r²SCAN+rVV10 run on TiSe2–InSe monolayer interface finished: unrelaxed W_sep = 0.233 J m-2, out-of-plane spacing between the 2D layer and the electrode = 3.40 Å, work function Φ of the contact = 5.51 eV, vacuum level shift on adding the 2D layer = -0.124 eV